| Crystal | Symmetry | System | Functional | Remark | Result |
|---|---|---|---|---|---|
| monoclinic ZrO2 | - | lanthanum–hydrogen complex (La(Zr)–H(i)), charge state 0 | DFT-r2SCAN | such values missed their lab check | initial-state O 1s binding-energy shift from the perfect crystal (one atom 4.7 Å from the defect's centre) 0.28 eV |
| baddeleyite-type HfO2 | - | sulfur–strontium complex (SO–SrHf), defect charge +2, O site with CN = 3, host d(O–Hf) = 2.04–2.14 Å | DFT-r2SCAN | such values missed their lab check | initial-state O 1s binding-energy shift from the perfect crystal (one atom 3.4 Å from the defect's centre) -0.10 eV; initial-state O 1s binding-energy shift from the perfect crystal (mean over 2 atoms 4.0 Å from the defect's centre) 0.65 eV; initial-state O 1s binding-energy shift from the perfect crystal (one atom 4.1 Å from the defect's centre) 0.50 eV; initial-state O 1s binding-energy shift from the perfect crystal (one atom 4.6 Å from the defect's centre) 0.77 eV; initial-state O 1s binding-energy shift from the perfect crystal (one atom 5.6 Å from the defect's centre) 0.87 eV |
| beta-Ga2O3 | C2/m, monoclinic | chlorine–sulfur complex (ClO–SO), defect charge +1, O site with CN = 3, host d(O–Ga) = 1.84–1.94 Å | DFT-r2SCAN | such values missed their lab check | initial-state O 1s binding-energy shift from the perfect crystal (one atom 2.4 Å from the defect's centre) 0.28 eV; initial-state O 1s binding-energy shift from the perfect crystal (one atom 2.5 Å from the defect's centre) 0.13 eV; initial-state O 1s binding-energy shift from the perfect crystal (one atom 2.8 Å from the defect's centre, the lower in value of 2 sorts there) 0.61 eV; initial-state O 1s binding-energy shift from the perfect crystal (one atom 2.8 Å from the defect's centre, the higher in value of 2 sorts there) 0.71 eV; initial-state O 1s binding-energy shift from the perfect crystal (one atom 3.2 Å from the defect's centre) 0.77 eV; initial-state O 1s binding-energy shift from the perfect crystal (one atom 3.4 Å from the defect's centre) 0.52 eV |
| wurtzite BeO | P63mc | F on O's site next to F on O's site, charge 0 | DFT-r2SCAN | such values missed their lab check | initial-state O 1s binding-energy shift from the perfect crystal (one atom 3.9 Å from the defect's centre) -0.28 eV; initial-state O 1s binding-energy shift from the perfect crystal (one atom 4.0 Å from the defect's centre) -0.02 eV |
| cubic Y2O3 | - | hafnium–oxygen complex (Hf(Y)–O(i)), defect charge -1, Y site with CN = 6, host d(Y–O) = 2.25–2.33 Å | DFT-r2SCAN | such values missed their lab check | initial-state O 1s binding-energy shift from the perfect crystal (one atom 1.0 Å from the defect's centre) -0.82 eV; initial-state O 1s binding-energy shift from the perfect crystal (mean over 2 atoms 2.1 Å from the defect's centre, the lower in value of 2 sorts there) -0.30 eV; initial-state O 1s binding-energy shift from the perfect crystal (one atom 2.1 Å from the defect's centre, the higher in value of 2 sorts there) -0.18 eV; initial-state O 1s binding-energy shift from the perfect crystal (one atom 2.7 Å from the defect's centre) 0.00 eV; initial-state O 1s binding-energy shift from the perfect crystal (one atom 3.0 Å from the defect's centre) -0.11 eV; initial-state O 1s binding-energy shift from the perfect crystal (one atom 3.3 Å from the defect's centre) -0.45 eV |
| alpha-Al2O3 | - | lanthanum–yttrium complex (LaAl–YAl), charge state 0 | DFT-r2SCAN | such values missed their lab check | initial-state O 1s binding-energy shift from the perfect crystal (one atom 1.4 Å from the defect's centre) -0.63 eV; initial-state O 1s binding-energy shift from the perfect crystal (one atom 1.8 Å from the defect's centre) 0.17 eV; initial-state O 1s binding-energy shift from the perfect crystal (one atom 2.1 Å from the defect's centre) -0.04 eV; initial-state O 1s binding-energy shift from the perfect crystal (one atom 2.5 Å from the defect's centre) 0.39 eV; initial-state O 1s binding-energy shift from the perfect crystal (one atom 2.7 Å from the defect's centre) -0.39 eV; initial-state O 1s binding-energy shift from the perfect crystal (one atom 2.8 Å from the defect's centre) -0.27 eV |
| hexagonal La2O3 | P-3m1 | Al on La's site next to Hf on La's site, charge +1 | DFT-r2SCAN | such values missed their lab check | initial-state O 1s binding-energy shift from the perfect crystal (one atom 0.9 Å from the defect's centre) 0.41 eV; initial-state O 1s binding-energy shift from the perfect crystal (one atom 2.2 Å from the defect's centre) -0.11 eV; initial-state O 1s binding-energy shift from the perfect crystal (mean over 2 atoms 2.6 Å from the defect's centre) 0.31 eV; initial-state O 1s binding-energy shift from the perfect crystal (mean over 2 atoms 2.9 Å from the defect's centre) 0.23 eV; initial-state O 1s binding-energy shift from the perfect crystal (mean over 2 atoms 3.0 Å from the defect's centre) 0.38 eV; initial-state O 1s binding-energy shift from the perfect crystal (one atom 3.8 Å from the defect's centre) 0.49 eV |